Computed values

r2SCAN+rVV10 run on GeRu2O7 (Pnma) finished: highest magnetic moment on any atom = 1.10 μB, Js = 0.00 T, E(lowest non-FM order) − E(FM) = -213 meV per magnetic atom
r2SCAN+rVV10 run on Cr2Rb2Te2S (P2/m) finished: highest magnetic moment on any atom = 3.38 μB, Js = 0.00 T, E(lowest non-FM order) − E(FM) = -42 meV per magnetic atom
r²SCAN run on Bi2CdMnCs (P42/mmc) finished: highest magnetic moment on any atom = 4.34 μB, Js = 0.27 T, abs(P(EF)) = 100 %, E(lowest non-FM order) − E(FM) = 34.4 meV per magnetic atom
r2SCAN+U+rVV10 run on TiPbO2 (P2/c) finished: highest magnetic moment on any atom = 0.15 μB, Js = 0.01 T, abs(P(EF)) = 5 %, E(lowest non-FM order) − E(FM) = 6 meV per magnetic atom
r2SCAN+rVV10 run on Pd2CuRb2S4 (Cmcm) (remark: the magnetic order is undecided) finished: highest magnetic moment on any atom = 0.38 μB, Js = 0.00 T, E(lowest non-FM order) − E(FM) = -1 meV per magnetic atom
r²SCAN run on Al2CoMn5Ta4 (Amm2) finished: highest magnetic moment on any atom = 2.55 μB, Js = 0.21 T, abs(P(EF)) = 7 %, E(lowest non-FM order) − E(FM) = -80 meV per magnetic atom
r2SCAN+rVV10 run on CdFe2S4 (I-42m) finished: highest magnetic moment on any atom = 3.44 μB, Js = 0.00 T, E(lowest non-FM order) − E(FM) = -425 meV per magnetic atom
r²SCAN run on Ga3Mn2 (P4/mmm) finished: highest magnetic moment on any atom = 3.37 μB, Js = 0.00 T, abs(P(EF)) = 0.00 %, E(lowest non-FM order) − E(FM) = -45 meV per magnetic atom
r2SCAN+U+rVV10 run on Co2ClF3 (P-1) (remark: the magnetic order is undecided) finished: highest magnetic moment on any atom = 2.63 μB, Js = 0.21 T, E(lowest non-FM order) − E(FM) = -9 meV per magnetic atom
r²SCAN run on Fe4Mn3CrTi3Zr (R3m) finished: highest magnetic moment on any atom = 2.53 μB, Js = 0.72 T, abs(P(EF)) = 2 %
HSE run on OsTiBiO6 (R3) finished: highest magnetic moment on any atom = 1.31 μB, Js = 0.00 T, E(lowest non-FM order) − E(FM) = -69 meV per magnetic atom
r2SCAN+U run on LaCoInO5 (R3) (remark: the magnetic order is undecided) finished: highest magnetic moment on any atom = 1.24 μB, Js = 0.06 T, E(lowest non-FM order) − E(FM) = 0.0 meV per magnetic atom
r²SCAN run on Ga4CrTi7 (P63/mmc) finished: highest magnetic moment on any atom = 3.12 μB, Js = 0.09 T, abs(P(EF)) = 24 %, E(lowest non-FM order) − E(FM) = -93 meV per magnetic atom
r²SCAN run on Pd3Ni2 (I4/mmm) (remark: the magnetic order is undecided) finished: highest magnetic moment on any atom = 0.90 μB, Js = 0.39 T, abs(P(EF)) = 52 %, E(lowest non-FM order) − E(FM) = 3 meV per magnetic atom
r²SCAN run on NiCo3Cr6Si2C2 (Pmm2) finished: highest magnetic moment on any atom = 2.27 μB, Js = 0.35 T, abs(P(EF)) = 24 %, E(lowest non-FM order) − E(FM) = -85 meV per magnetic atom
r2SCAN+rVV10 run on Zn2TiTe4 (Pnnm) (remark: the magnetic order is undecided) finished: highest magnetic moment on any atom = 0.10 μB, Js = 0.00 T, abs(P(EF)) = 43 %, E(lowest non-FM order) − E(FM) = 1 meV per magnetic atom
r²SCAN run on ordered FeSn0.5Ge0.5 (P6/mmm) finished: highest magnetic moment on any atom = 2.53 μB, Js = 0.01 T, abs(P(EF)) = 6 %, E(lowest non-FM order) − E(FM) = -18 meV per magnetic atom
r²SCAN run on Ga6Fe6Mn (Immm) finished: highest magnetic moment on any atom = 3.86 μB, Js = 1.11 T, abs(P(EF)) = 37 %, E(lowest non-FM order) − E(FM) = 54 meV per magnetic atom
r²SCAN run on FeSn2Ge (P-3m1) finished: highest magnetic moment on any atom = 2.30 μB, Js = 0.00 T, abs(P(EF)) = 0.00 %, E(lowest non-FM order) − E(FM) = -18 meV per magnetic atom
r²SCAN run on ZrGdO4 (P21/c) finished: highest magnetic moment on any atom = 6.81 μB, Js = 0.00 T, E(lowest non-FM order) − E(FM) = -1 meV per magnetic atom
r²SCAN run on AgTi5Ca (R3m) (remark: the magnetic order is undecided) finished: highest magnetic moment on any atom = 1.27 μB, Js = 0.26 T, abs(P(EF)) = 30 %
r²SCAN run on RhCo3Si2 (Pmn21) finished: highest magnetic moment on any atom = 1.58 μB, Js = 0.55 T, abs(P(EF)) = 55 %, E(lowest non-FM order) − E(FM) = 9 meV per magnetic atom
r2SCAN+U+rVV10 run on Mn2VO9P2 (I4cm) finished: highest magnetic moment on any atom = 4.04 μB, Js = 0.00 T, E(lowest non-FM order) − E(FM) = -9 meV per magnetic atom
r²SCAN run on ScNi3O6 (R-3) (remark: the magnetic order is undecided) finished: highest magnetic moment on any atom = 0.85 μB, Js = 0.00 T, E(lowest non-FM order) − E(FM) = 0.0 meV per magnetic atom
HSE run on NiCs2O3 (Cmcm) finished: highest magnetic moment on any atom = 1.98 μB, Js = 0.00 T
r²SCAN run on MoNb2Ba2KO9 (Cmcm) finished: highest magnetic moment on any atom = 1.29 μB, Js = 0.00 T, E(lowest non-FM order) − E(FM) = -163 meV per magnetic atom
r2SCAN+rVV10 run on Ta2FeTe6 (C2/m) finished: highest magnetic moment on any atom = 2.77 μB, Js = 0.00 T, abs(P(EF)) = 0.00 %, E(lowest non-FM order) − E(FM) = -56 meV per magnetic atom
r²SCAN run on MoBa2N2 (I-4) (remark: the magnetic order is undecided) finished: highest magnetic moment on any atom = 0.11 μB, Js = 0.01 T, abs(P(EF)) = 19 %
r²SCAN run on CrMoC (Pna21) finished: highest magnetic moment on any atom = 1.78 μB, Js = 0.00 T, abs(P(EF)) = 0.00 %, E(lowest non-FM order) − E(FM) = -56 meV per magnetic atom
r2SCAN+U run on FeCs3I4BrF (Pc) finished: highest magnetic moment on any atom = 3.64 μB, Js = 0.00 T, E(lowest non-FM order) − E(FM) = -4.3 meV per magnetic atom
r2SCAN+U run on FeCuAgO2ClF (P4/nmm) finished: highest magnetic moment on any atom = 3.79 μB, Js = 0.00 T, E(lowest non-FM order) − E(FM) = -121 meV per magnetic atom
r²SCAN run on CoFeMgSc3 (R3m) finished: highest magnetic moment on any atom = 2.73 μB, Js = 0.17 T, abs(P(EF)) = 39 %, E(lowest non-FM order) − E(FM) = 7 meV per magnetic atom